Simulation summary

PBE0 run on HgGeO3 (R-3c) finished: volume = 10.6 Å³/atom
MACE-MPA-0 (machine-learned potential) run on Fe5W3 (P4/mmm), external pressure of 1.5 GPa (remark: without LO-TO splitting) finished: top optical phonon = 207 cm-1